Simulation summary

a free-standing (111) film of 5 cation layers cut from rhombohedral (R3) HfO2 (indexed on a 5.1 × 5.1 × 5.1 Å cell, bare, faces named by its polarization as cut) was studied in PBEsol on r2SCAN+rVV10 geometries (remark: not checked against measurements), where its ΔE$_{bulk}$ of the parent phase relative to the m-phase (P21/c) equals 192.5 meV per cation.

Within HSE06 on r2SCAN+rVV10 geometries, a free-standing (010) film of 6 cation layers cut from polar orthorhombic (Pca21) Hf0.5Zr0.5O2 (polar axis c, Hf and Zr in alternate planes, 1×2 cell, bare) (remark: not checked against measurements) is found to have a ΔE$_{bulk}$ of the parent phase relative to the m-phase (P21/c) of 66.5 meV per cation.

a free-standing (111) slab of polar orthorhombic (Pca21) ZrO$_2$ with 3 cation layers (polar axis c, in-plane lattice relaxed, with areas as cut, bare, faces named by its polarization as cut) was studied in r2SCAN on r2SCAN+rVV10 geometries (remark: not checked against measurements), where its ΔE$_{bulk}$ of the parent phase relative to the m-phase (P21/c) equals 50.0 meV per cation.